Q: What does r²SCAN give for Cu3Ti3S8 (space group R-3m)?
A: The elastic modulus c$_{11}$ is 153 GPa, the elastic modulus c$_{12}$ is 68.2 GPa, the elastic modulus c$_{13}$ is 65.0 GPa, the elastic modulus c$_{33}$ is 156 GPa, the elastic modulus c$_{44}$ is 16.6 GPa and the elastic modulus c$_{14}$ is 8.7 GPa.

Task: estimate the r²SCAN result for Mg4AgAu5 (space group P4/mmm).
Answer: elastic modulus c$_{11}$ 111 GPa, elastic modulus c$_{12}$ 89.0 GPa, elastic modulus c$_{13}$ 92.3 GPa, elastic modulus c$_{33}$ 109 GPa, elastic modulus c$_{44}$ 57.0 GPa and elastic modulus c$_{66}$ 55.4 GPa

Task: estimate the r²SCAN result for InTaO4 (space group C2/m).
Answer: elastic modulus c$_{11}$ 242 GPa, elastic modulus c$_{12}$ 141 GPa, elastic modulus c$_{13}$ 124 GPa, elastic modulus c$_{22}$ 318 GPa, elastic modulus c$_{23}$ 96.7 GPa and elastic modulus c$_{33}$ 306 GPa

Task: estimate the r2SCAN+rVV10 result for C$_4$H$_6$CuN$_6$Na$_2$O$_4$ (space group P2/c).
Answer: elastic modulus c$_{46}$ -0.7 GPa

Task: estimate the r²SCAN result for TaNbPtAu (space group P4mm) (remark: elastically unstable).
Answer: elastic modulus c$_{11}$ 207 GPa, elastic modulus c$_{12}$ 290 GPa, elastic modulus c$_{13}$ 174 GPa, elastic modulus c$_{33}$ 286 GPa, elastic modulus c$_{44}$ 93.2 GPa and elastic modulus c$_{66}$ 79.8 GPa

Q: What does r²SCAN give for DyCu₄Ag (space group #216)?
A: The elastic modulus c$_{11}$ is 183 GPa, the elastic modulus c$_{12}$ is 91.7 GPa and the elastic modulus c$_{44}$ is 41.4 GPa.

Q: What does r²SCAN give for Y$_2$Ni$_3$ZnGa$_4$ (space group P$\bar{4}$m2)?
A: The elastic modulus c$_{11}$ is 159 GPa, the elastic modulus c$_{12}$ is 76.5 GPa, the elastic modulus c$_{13}$ is 98.4 GPa, the elastic modulus c$_{33}$ is 157 GPa, the elastic modulus c$_{44}$ is 47.0 GPa and the elastic modulus c$_{66}$ is 35.2 GPa.

Q: What does r²SCAN give for HfGe2O6 (space group C2/c)?
A: The elastic modulus c$_{44}$ is 39.3 GPa, the elastic modulus c$_{55}$ is 44.0 GPa, the elastic modulus c$_{66}$ is 73.9 GPa, the elastic modulus c$_{15}$ is 0.7 GPa, the elastic modulus c$_{25}$ is -4.0 GPa and the elastic modulus c$_{35}$ is -3.9 GPa.

Q: What does r²SCAN give for NaSr2AlP3 (space group C2/m)?
A: The elastic modulus c$_{44}$ is 32.1 GPa, the elastic modulus c$_{55}$ is 33.3 GPa, the elastic modulus c$_{66}$ is 31.7 GPa, the elastic modulus c$_{15}$ is -0.3 GPa, the elastic modulus c$_{25}$ is 1.9 GPa and the elastic modulus c$_{35}$ is 1.0 GPa.

Task: estimate the r²SCAN result for YMn6Sn4Ge2 (space group P6/mmm).
Answer: elastic modulus c$_{11}$ 127 GPa, elastic modulus c$_{12}$ 16.3 GPa, elastic modulus c$_{13}$ 33.8 GPa, elastic modulus c$_{33}$ 188 GPa and elastic modulus c$_{44}$ 53.3 GPa

Task: estimate the r²SCAN result for Sc$_5$MgIn$_2$ (space group Amm2).
Answer: elastic modulus c$_{44}$ 39.1 GPa, elastic modulus c$_{55}$ 27.7 GPa and elastic modulus c$_{66}$ 49.5 GPa

Q: What does r2SCAN+rVV10 give for VSe$_2$ (space group R3m)?
A: The elastic modulus c$_{11}$ is 145 GPa, the elastic modulus c$_{12}$ is 46.9 GPa, the elastic modulus c$_{13}$ is 12.0 GPa, the elastic modulus c$_{33}$ is 41.6 GPa, the elastic modulus c$_{44}$ is 11.3 GPa and the elastic modulus c$_{14}$ is 2.8 GPa.